Calculated properties

amorphous InGaZnO4 quenched at 3 K/ps, Ga atom (bonded to 5 O at 1.90 to 2.02 Å), defect-free quenched configuration #8 by LAK on r²SCAN geometries (remark: such values missed their lab check; a learned potential made the glass) -> NQCC C_Q for Ga-71 10.3 MHz